DFT results

Calculations on potassium sodium chloride (KNa2Cl3) [Immm] with DFT-PBEsol yield an E_f of -1.88 eV atom⁻¹.

Calculations on NaCl-type scandium monocarbide with DFT-PBEsol yield an E_f of -0.20 eV atom⁻¹.

Calculations on scandium yttrium aluminum oxide (ScY2AlO6) [P-6m2] with DFT-r2SCAN yield an E_f of -3.69 eV atom⁻¹.

With DFT-PBE, we obtain for wurtzite InN [P63mc] an E_f of 0.08 eV atom⁻¹. When it is measured, the formation enthalpy is -4.6 kcal/mol (wurtzite, 298 K).

Calculations on strontium gallium tantalate [I4/m] with MACE-MPA-0+D3(BJ) (machine-learned potential) yield an E_f of -3.02 eV atom⁻¹.

With MACE-MPA-0 (machine-learned potential), we obtain for BaNbSbO6 [P312] an E_f of -2.48 eV atom⁻¹.

Calculations on Ge5Si9 [Imm2] with revTPSS (remark: doubtful: it includes the strain energy of another functional's geometry) yield an E_f of 0.02 eV atom⁻¹.

With DFT (LDA), we obtain for zinc germanium nitride [R-3m] (remark: doubtful: it includes the strain energy of another functional's geometry) an E_f of -0.13 eV atom⁻¹.

Calculations on aluminum gallium phosphide (Al5GaP6) [P31m] with WC (remark: doubtful: it includes the strain energy of another functional's geometry) yield an E_f of -0.56 eV atom⁻¹.

With PET-OMat-S (machine-learned potential), we obtain for Zn2Ge2AsP3 [C2] an E_f of -0.20 eV atom⁻¹.

With DFT (LDA), we obtain for W2Nb2S5Te3 [Cm] (remark: doubtful: it includes the strain energy of another functional's geometry) an E_f of -0.82 eV atom⁻¹.

Calculations on SiCO4 [C2221] with DFT-PBE (remark: doubtful: it includes the strain energy of another functional's geometry) yield an E_f of -1.77 eV atom⁻¹.